DFT results

crystal	space group	theory	mean imaginary relative permittivity ε″ due to interband transitions in the 800–2500 nm range	average C_abs/V of a small sphere in water (λ = 700–1350 nm) [μm² per μm³]	average C_abs/V of a small sphere in water (λ = 400–700 nm) [μm² per μm³]
La2CoSn4	Amm2	DFT-r2SCAN	31.5	4.8	14.5